Calculated properties

At the MACE-MPA-0 (machine-learned potential) level, C$_2$SiSn (P$\bar{4}$m2) shows a mean atomic volume of 13 Å³/atom.
At the PBEsol level, the (010) face of HfN$_2$Ti$_3$ (Amm2) (13.9 Å thick film) shows a specific surface energy of 2.4 J/m^2.
According to PBEsol, the (101) face of Ba$_3$O$_6$Sc$_2$ (I4/mmm) (8.1 Å thick film) has an electron affinity of 1.4 eV.
According to WC, N substituting for O (site 1 of 4) in ScTaO4 (Pc) (6.25% N) has a total magnetization of the cell of 1 Bohr magnetons and a maximum local spin moment of 0.592 Bohr magnetons.
At the LDA level, the (100) face of Mo$_3$W$_2$ (C2/m) (6.5 Å thick film) shows a vacuum work function of 4.4 eV.
According to PET-OMAD-S (machine-learned potential), the (001) face of Ag$_2$Au$_3$ (Immm) (14.3 Å thick film) has a specific surface energy of 1.2 J/m^2.
At the LDA level, Pb substituting for Ga in K2NaGaAs2 (C2/c) (1 in 4) (remark: doubtful) shows a total magnetization of the cell of 0.071 Bohr magnetons and a maximum local spin moment of 0.013 Bohr magnetons.
At the PET-MAD-S 1.6 (machine-learned potential) level, the (110) face of zinc-blende GeSi (F$\bar{4}$3m) (9.8-Å-thick slab passivated with hydrogen) shows an excess energy per unit surface area vs. the bulk and free H$_2$ molecules of 0.319 J/m^2.